Ag3CuAl2 (P3m1)
functional: PET-OMat-S (machine-learned potential)
B$_0$: 92 GPa